First-principles data

Task: estimate the HSE06 on r2SCAN geometries result for an O atom (bonded to 1 In, 2 Ga and 1 Zn; 3.25 Å from the defect) at interstitial H (charge -1; as a hydroxyl; nearest metals Ga at 2.4 Å, Ga at 2.5 Å, In at 2.6 Å, Ga at 2.7 Å and In at 2.9 Å) in amorphous oxide with a metal composition of In:Ga:Zn = 2:3:1 (remark: such values missed their lab check; a learned potential made the glass; it may ionize in a larger cell; metals trap two of the electrons, and in HSE06 such forms are almost never as stable as charge +1).
Answer: oxygen-17 quadrupolar coupling C_Q 1.38 MHz

Task: estimate the LAK on r2SCAN geometries result for an O atom (neighbours Ga at 1.88 Å (which has 4 O), In at 2.06 Å (4 O), In at 2.23 Å (6 O); 1.68 Å from the defect) at an O vacancy (charge +2; the missing O was bonded to 1 In, 1 Ga and 1 Zn; nearest metals Ga at 1.9 Å, Zn at 2.0 Å, In at 2.6 Å, Ga at 3.3 Å and Ga at 3.3 Å) in amorphous oxide with a metal composition of In:Ga:Zn = 2:1:2 (remark: such values missed their lab check; a learned potential made the glass; includes a lasting rearrangement of the glass).
Answer: oxygen-17 quadrupolar coupling C_Q 4.40 MHz and electric field gradient asymmetry parameter 0.22

Task: estimate the DFT-r2SCAN result for an O atom (bonded to 1 Ga and 2 Zn; 3.79 Å from the defect) at interstitial H (charge -1; as a hydroxyl; nearest metals Zn at 2.4 Å, Ga at 2.5 Å, In at 2.6 Å, Zn at 2.7 Å and Zn at 2.7 Å) in amorphous In-Ga-Zn oxide (In:Ga:Zn = 1:4:1) (remark: such values missed their lab check; a learned potential made the glass; it may ionize in a larger cell; metals trap two of the electrons, and in HSE06 such forms are almost never as stable as charge +1).
Answer: oxygen-17 quadrupolar coupling C_Q 4.75 MHz and electric field gradient asymmetry parameter 0.49

Q: What does HSE06 on r2SCAN geometries give for an O atom (bonded to 2 In and 1 Ga; to 1 In and 2 Ga without the defect; 3.38 Å from the defect) at an O vacancy (charge +2; the missing O was bonded to 2 Ga; nearest metals Ga at 2.7 Å, Ga at 2.7 Å, Ga at 2.9 Å, Ga at 2.9 Å and Ga at 3.4 Å) in In-Ga-O in the amorphous phase (In:Ga at. ratio 1:5) (remark: such values missed their lab check; a learned potential made the glass; includes a lasting rearrangement of the glass; the sign means little, as η is near 1)?
A: The oxygen-17 quadrupolar coupling C_Q is 3.89 MHz.

Task: estimate the HSE06 on r2SCAN geometries result for an O atom (bonded to 2 In and 1 Zn; to 2 In and 2 Zn without the defect; 2.43 Å from the defect) at an O vacancy holding two H (charge 0; as two H on metals; the missing O was bonded to 2 In and 2 Zn; nearest metals Zn at 1.9 Å, In at 2.2 Å, In at 2.5 Å, Zn at 2.7 Å and Zn at 3.6 Å) in In-Zn-O in the amorphous phase (In:Zn at. ratio 1:5) (remark: such values missed their lab check; a learned potential made the glass).
Answer: oxygen-17 quadrupolar coupling C_Q 4.75 MHz

Task: estimate the DFT-r2SCAN result for an O atom (bonded to 3 Ga; 2.65 Å from the defect) at an O vacancy (charge +2; the missing O was bonded to 3 Ga; nearest metals Ga at 1.8 Å, Ga at 2.1 Å, Ga at 2.4 Å, Ga at 2.8 Å and Ga at 3.3 Å) in Ga$_{2}$O$_{3}$ in the amorphous state (remark: such values missed their lab check; a learned potential made the glass; the structure isn't a minimum in HSE06; includes a lasting rearrangement of the glass).
Answer: oxygen-17 quadrupolar coupling C_Q 4.92 MHz and electric field gradient asymmetry parameter 0.72

Q: What does HSE06 on r2SCAN geometries give for an O atom (bonded to 3 In and 1 Zn; 2.74 Å from the defect) at interstitial H (charge -1; as a hydroxyl; nearest metals Zn at 2.6 Å, In at 2.6 Å, In at 2.7 Å, In at 2.8 Å and In at 2.8 Å) in In-Zn-O in the amorphous phase (In:Zn at. ratio 5:1) (remark: such values missed their lab check; a learned potential made the glass; it may ionize in a larger cell; metals trap two of the electrons, and in HSE06 such forms are almost never as stable as charge +1; includes a lasting rearrangement of the glass)?
A: The oxygen-17 quadrupolar coupling C_Q is 2.73 MHz.

Q: What does HSE06 on r2SCAN geometries give for an O atom (bonded to 1 In and 2 Ga at 1.82 to 2.32 Å) in amorphous oxide with a metal composition of In:Ga:Zn = 1:2:1 (pristine, quenched model 7) (remark: such values missed their lab check; a learned potential made the glass)?
A: The oxygen-17 quadrupolar coupling C_Q is 6.02 MHz.

Task: estimate the DFT-r2SCAN result for an O atom (bonded to 3 In and 2 Zn at 2.00 to 2.54 Å) in In-Zn-O in the amorphous phase (In:Zn at. ratio 2:1) (pristine, quenched model 5) (remark: such values missed their lab check; a learned potential made the glass).
Answer: oxygen-17 quadrupolar coupling C_Q 2.69 MHz and electric field gradient asymmetry parameter 0.70

Q: What does LAK on r2SCAN geometries give for an O atom (bonded to 2 Ga and 1 Zn; 3.32 Å from the defect) at an O vacancy (charge +2; the missing O was bonded to 3 Ga; nearest metals Ga at 2.5 Å, Ga at 3.3 Å, Zn at 3.3 Å, Zn at 3.4 Å and Ga at 3.5 Å) in Ga-Zn-O in the amorphous phase (Ga:Zn at. ratio 2:1) (remark: such values missed their lab check; a learned potential made the glass; includes a lasting rearrangement of the glass)?
A: The oxygen-17 quadrupolar coupling C_Q is -5.22 MHz.

Task: estimate the LAK on r2SCAN geometries result for an O atom (bonded to 1 In, 1 Ga and 2 Zn; 3.79 Å from the defect) at interstitial H (charge +1; as a hydroxyl; nearest metals Ga at 2.4 Å, Ga at 2.5 Å, Ga at 2.5 Å, Zn at 2.6 Å and In at 3.1 Å) in amorphous In-Ga-Zn oxide (In:Ga:Zn = 1:3:2) (remark: such values missed their lab check; a learned potential made the glass).
Answer: oxygen-17 quadrupolar coupling C_Q -1.68 MHz

Q: What does HSE06 on r2SCAN geometries give for an O atom (bonded to 2 In and 2 Zn; 3.26 Å from the defect) at interstitial H (charge -1; as a hydroxyl; nearest metals Zn at 2.5 Å, Zn at 2.7 Å, In at 2.8 Å, Zn at 2.8 Å and In at 3.1 Å) in In-Zn-O in the amorphous phase (In:Zn at. ratio 1:2) (remark: such values missed their lab check; a learned potential made the glass; it may ionize in a larger cell; metals trap two of the electrons, and in HSE06 such forms are almost never as stable as charge +1; includes a lasting rearrangement of the glass)?
A: The oxygen-17 quadrupolar coupling C_Q is -2.07 MHz.

Q: What does DFT-r2SCAN give for an O atom (bonded to 1 Ga and 2 Zn; 3.24 Å from the defect) at an O vacancy (charge +2; the missing O was bonded to 4 Zn; nearest metals Zn at 2.4 Å, Zn at 2.8 Å, Zn at 3.0 Å, Zn at 3.1 Å and Ga at 3.6 Å) in amorphous oxide with a metal composition of In:Ga:Zn = 1:3:6 (remark: such values missed their lab check; a learned potential made the glass; includes a lasting rearrangement of the glass)?
A: The oxygen-17 quadrupolar coupling C_Q is 2.65 MHz and the electric field gradient asymmetry parameter is 0.75.

Task: estimate the LAK on r2SCAN geometries result for an O atom (bonded to 3 In and 1 Zn; to 4 In without the defect; 2.15 Å from the defect) at an O vacancy (charge +2; the missing O was bonded to 3 In and 1 Zn; nearest metals Zn at 1.8 Å, In at 2.5 Å, In at 2.7 Å, In at 2.7 Å and Zn at 3.0 Å) in amorphous In-Zn oxide (In:Zn = 1:1) (remark: such values missed their lab check; a learned potential made the glass; includes a lasting rearrangement of the glass; the sign means little, as η is near 1).
Answer: oxygen-17 quadrupolar coupling C_Q 1.04 MHz

Q: What does LAK on r2SCAN geometries give for an O atom (neighbours Ga at 1.85 Å (which has 4 O), Ga at 1.88 Å (4 O), Ga at 1.93 Å (4 O); 2.43 Å from the defect) at an O vacancy (charge +2; the missing O was bonded to 3 Ga; nearest metals Ga at 2.0 Å, Ga at 2.1 Å, Ga at 2.7 Å, Ga at 2.7 Å and Zn at 3.2 Å) in Ga-Zn-O in the amorphous phase (Ga:Zn at. ratio 5:1) (remark: such values missed their lab check; a learned potential made the glass)?
A: The oxygen-17 quadrupolar coupling C_Q is 6.61 MHz and the electric field gradient asymmetry parameter is 0.44.

Task: estimate the HSE06 on r2SCAN geometries result for an O atom (bonded to 3 In; 3.19 Å from the defect) at an O vacancy holding two H (charge +2; as one H on metal and a hydroxyl; the missing O was bonded to 4 In; nearest metals In at 2.1 Å, In at 2.1 Å, In at 2.4 Å, In at 2.6 Å and In at 3.5 Å) in amorphous In2O3 (remark: such values missed their lab check; a learned potential made the glass).
Answer: oxygen-17 quadrupolar coupling C_Q 6.33 MHz

Task: estimate the HSE06 on r2SCAN geometries result for an O atom (bonded to 1 In and 3 Zn; 3.25 Å from the defect) at interstitial H (charge +1; as a hydroxyl; nearest metals In at 2.4 Å, Zn at 2.5 Å, In at 2.6 Å, In at 2.7 Å and In at 3.0 Å) in amorphous oxide with a metal composition of In:Ga:Zn = 5:1:6 (remark: such values missed their lab check; a learned potential made the glass).
Answer: oxygen-17 quadrupolar coupling C_Q 2.49 MHz

Task: estimate the DFT-r2SCAN result for an O atom (bonded to 3 In and 1 Ga; 1.98 Å from the defect) at interstitial H (charge +1; as a hydroxyl; nearest metals Ga at 2.2 Å, In at 2.6 Å, In at 3.0 Å, Ga at 3.1 Å and In at 3.2 Å) in In-Ga-O in the amorphous phase (In:Ga at. ratio 3:1) (remark: such values missed their lab check; a learned potential made the glass).
Answer: oxygen-17 quadrupolar coupling C_Q -2.60 MHz and electric field gradient asymmetry parameter 0.75

Task: estimate the LAK on r2SCAN geometries result for an O atom (bonded to 1 Ga and 2 Zn; 3.10 Å from the defect) at an O vacancy holding two H (charge 0; as two H on metals; the missing O was bonded to 1 Ga and 3 Zn; nearest metals Ga at 1.8 Å, Zn at 2.0 Å, Zn at 2.7 Å, Zn at 2.8 Å and Zn at 3.1 Å) in Ga-Zn-O in the amorphous phase (Ga:Zn at. ratio 1:5) (remark: such values missed their lab check; a learned potential made the glass).
Answer: oxygen-17 quadrupolar coupling C_Q 3.35 MHz

Task: estimate the DFT-r2SCAN result for an O atom (bonded to 1 In and 2 Ga at 1.90 to 2.18 Å) in In-Ga-O in the amorphous phase (In:Ga at. ratio 2:1) (pristine, quenched model 8) (remark: such values missed their lab check; a learned potential made the glass).
Answer: oxygen-17 quadrupolar coupling C_Q -3.84 MHz and electric field gradient asymmetry parameter 0.38

Task: estimate the HSE06 on r2SCAN geometries result for an O atom (bonded to 1 In, 1 Ga and 1 Zn; 3.99 Å from the defect) at interstitial H (charge +1; as a hydroxyl; nearest metals Zn at 2.3 Å, Zn at 2.4 Å, Zn at 2.6 Å, In at 2.8 Å and Zn at 3.0 Å) in amorphous oxide with a metal composition of In:Ga:Zn = 5:1:3 (remark: such values missed their lab check; a learned potential made the glass).
Answer: oxygen-17 quadrupolar coupling C_Q 5.97 MHz

Q: What does LAK on r2SCAN geometries give for an O atom (of a hydroxyl; neighbours Ga at 1.88 Å (which has 4 O), Zn at 2.07 Å (5 O); H at 0.969 Å; 0.97 Å from the defect) at interstitial H (charge +1; as a hydroxyl; nearest metals Ga at 2.4 Å, Zn at 2.5 Å, Ga at 2.8 Å, Zn at 2.9 Å and Ga at 3.1 Å) in amorphous oxide with a metal composition of In:Ga:Zn = 3:2:1 (remark: such values missed their lab check; a learned potential made the glass; the sign means little, as η is near 1)?
A: The oxygen-17 quadrupolar coupling C_Q is -6.75 MHz and the electric field gradient asymmetry parameter is 0.85.

Task: estimate the HSE06 on r2SCAN geometries result for an O atom (bonded to 1 In and 2 Ga at 1.91 to 2.11 Å) in In-Ga-O in the amorphous phase (In:Ga at. ratio 1:2) (pristine, quenched model 7) (remark: such values missed their lab check; a learned potential made the glass).
Answer: oxygen-17 quadrupolar coupling C_Q 4.65 MHz

Task: estimate the DFT-r2SCAN result for an O atom (bonded to 1 In, 1 Ga and 1 Zn at 1.81 to 2.10 Å) in amorphous In-Ga-Zn oxide (In:Ga:Zn = 2:1:1) (defect-free, quenched sample 8) (remark: such values missed their lab check; a learned potential made the glass).
Answer: oxygen-17 quadrupolar coupling C_Q 5.20 MHz and electric field gradient asymmetry parameter 0.75